DFT results

NaTlO<sub>2</sub> (R-3m); HSE06; calculated least direct gap 1.96 eV; density 8.04 g/cm³; energy above competing phases -136 meV/atom
TiBH (Cmcm); r2SCAN; formation energy -0.74 eV/atom
Cu<sub>2</sub>TlIn<sub>6</sub>Bi (P4mm); r2SCAN; logarithmic mean energy of the phonons that couple in r2SCAN 6.0 meV; London penetration depth without defects in r2SCAN 48 nm; coherence length without defects in r2SCAN 240 nm; spread of the superconducting gap over the Fermi surface in r2SCAN 33 %; product of λ and the phonons' mean square energy in r2SCAN 59 meV²
PN<sub>2</sub>H (P2<sub>1</sub>2<sub>1</sub>2<sub>1</sub>); HSE06; calculated least direct gap 6.21 eV
Ti3C2As (P63/mmc); r2SCAN; volume 12.2 Å³/atom
matlockite-type BiOBr; an optimally tuned hybrid (PBE-based, with a spin-orbit correction); calculated excess of the least direct gap over the band gap, by the optimally tuned hybrid 0.24 eV
orthorhombic NaTaO3 (Pnma); r2SCAN; density 7.15 g/cm³; energy above competing phases -56 meV/atom; cohesive energy 6.41 eV/atom; vs experimental value: density 7.127 g/cm³ (single crystal)
NaMn2AuP2 (I4mm); r²SCAN+rVV10, averaged at 300 K; mean hole mass 0.38 mₑ